Computed values

When RuCrNb₂ [P4/mmm] is calculated with DFT (PBEsol), the Debye temperature derived from elastic moduli is 418.1 K. We ran hybrid DFT (HSE06) on Pt₄Se₃SO₁₆ [Imm2] and found that its average distance between S and its 2 nearest neighbours is 1.496 Å. We ran MACE-MPA-0 (machine-learned potential) on the (100) surface of La2Rh2In3 [C2/m] (9.4 Å film) and found that its surface energy is 0.8 J m-2. When a neutral Pt-on-Al antisite (site 1 of 5) in Pt3Cu2Al10 [C2/m] (45-atom cell) is calculated with HISS, the density of states N(E) averaged over approximately E_F ± 0.4 eV is 0.306 states/eV per atom. We ran vdW-DF2 on In₅TaTi₆ (010) [Cmmm] (6.6 Å film) and found that its work function is 4.1 eV. When AuPd₅ (010) [C2/m] (4.1 Å film) is calculated with DFT (PBEsol), the surface energy is 2.0 J m-2. We ran WC on SnInAu₂Ba (110) [P4/nmm] (7.3 Å film) and found that its density of states N(E) averaged over approximately E_F ± 0.2 eV is 0.619 states/eV per atom. When a neutral N vacancy (next to 1 Hf and 5 Ti) in NbTi₄HfN₆ [Pm] (24-atom cell, from the pure elements) is calculated with hybrid DFT (HSE06) (remark: doubtful: it includes the strain energy of another functional's geometry), the energy of formation is 2.6 eV.